DFT results

Calculations on ordered Sr0.5Ca0.5AgAuSi2 (C222, #21) with MACE-MPA-0 (machine-learned potential) yield a bulk modulus K of 80 GPa. With GGA-PBEsol, we obtain for Mo3NbTa (R3m, #160) a bulk modulus K of 246 GPa. Calculations on SrLaAgCu (F-43m) with GGA-PBEsol yield a bulk modulus K of 48 GPa. Calculations on Ag2Ni5 (I4/mmm, #139) with r²SCAN (remark: doubtful) yield a bulk modulus K of 164 GPa. With HSE06+D3(BJ), we obtain for InGaS2 (R3m) a bulk modulus K of 38 GPa. With GGA-PBEsol, we obtain for LiNa2Sb (P6_3/mmc, #194) a bulk modulus K of 23 GPa. With SevenNet-l3i5 (machine-learned potential), we obtain for BiScO2S (P4mm) a bulk modulus K of 90 GPa. Calculations on CuNiSr2 (R3m, #160) with MACE-MPA-0 (machine-learned potential) yield a bulk modulus K of 26 GPa. With Stillinger-Weber (force field), we obtain for Hg2Zn2SeTe3 (P-4m2) a bulk modulus K of 50 GPa. Calculations on IrNbPb (F-43m, #216) with GGA-PBEsol yield a bulk modulus K of 176 GPa. With GGA-PBEsol, we obtain for CsAgC2 (P4/mmm) a bulk modulus K of 27 GPa. Calculations on Ba2S6SnTi (Fm-3m, #225) with GGA-PBEsol yield a bulk modulus K of 71 GPa. Calculations on As2Cd2Ge2P2PbSn (P1, #1) with PET-OMAD-S (machine-learned potential) yield a bulk modulus K of 53 GPa. Calculations on CdPb4S5 (I4/m, #87) with PET-OMat-S (machine-learned potential) yield a bulk modulus K of 54 GPa. With PET-MAD-S 1.6 (machine-learned potential), we obtain for ordered Cd0.8Mg0.2S0.8Te0.2 (I-4m2, #119) a bulk modulus K of 54 GPa. Calculations on HfZrTiS6 (Cm) with MACE-MPA-0+D3(BJ) (machine-learned potential) yield a bulk modulus K of 45 GPa. Calculations on B6GaHf2 (P6/mmm, #191) with MACE-MPA-0 (machine-learned potential) yield a bulk modulus K of 212 GPa. With PET-OMAD-S (machine-learned potential), we obtain for InS4Sb (C2/m, #12) a bulk modulus K of 26 GPa. Calculations on GeSc6Se3Si2 (C2/m, #12) with PET-OMat-S (machine-learned potential) yield a bulk modulus K of 73 GPa. Calculations on TaNb4 (R-3m) with GGA-PBEsol yield a bulk modulus K of 187 GPa. With Stillinger-Weber (force field), we obtain for ordered Hg0.25Zn0.75Se0.25Te0.75 (R3m, #160) a bulk modulus K of 54 GPa. With HSE, we obtain for I2KTl (R3m, #160) a bulk modulus K of 12 GPa. With HSE, we obtain for In3Zn2 (P-3m1, #164) a bulk modulus K of 42 GPa. Calculations on SbTiZn2 (P4/mmm, #123) with GGA-PBEsol yield a bulk modulus K of 97 GPa. Calculations on LuNbSe4 (P2/c) with PET-MAD-S 1.6 (machine-learned potential) yield a bulk modulus K of 70 GPa. Calculations on IrRuW2 (Cmmm, #65) with PET-MAD-S 1.6 (machine-learned potential) yield a bulk modulus K of 272 GPa. With GFN1-xTB (tight binding), we obtain for ordered Sn0.6Ge0.4 (Imm2, #44) a bulk modulus K of 64 GPa. With PET-OMAD-S (machine-learned potential), we obtain for Cu2LaSi2 (Fmmm, #69) a bulk modulus K of 106 GPa. With HSE, we obtain for CuRhScSi2 (I-4m2, #119) a bulk modulus K of 151 GPa. Calculations on Ge2MgYZn (P3m1, #156) with MACE-MPA-0 (machine-learned potential) yield a bulk modulus K of 68 GPa. Calculations on Cu2Hf3Pt (P4/mmm, #123) with SevenNet-l3i5 (machine-learned potential) yield a bulk modulus K of 149 GPa. Calculations on AsBi6La3Sb2 (C2/m, #12) with GGA-PBEsol yield a bulk modulus K of 61 GPa.